DFT results

Formula  System  Method  Remark  Resonance frequency for phonon scattering [THz]
cubic diamond (C)  Pt(C), q = +2  HSE06 (partly with r2SCAN force constants) + T-matrix  not checked against measurements; from a small supercell, whose images affect the defect strongly  4.6